We ran r2SCAN with HSE06 band edges on the NiAl/β-Ga2O3(001) metal-semiconductor junction (remark: this method failed its lab check) and found that its electron barrier is 0.06 eV and its hole barrier is 4.13 eV. When the In0.125Al0.6875Ga0.1875N–Al0.75In0.25N heterointerface on a (0001) GaN substrate is calculated with HSE06 with spin–orbit coupling, the calculated second layer's gap is 3.569 eV.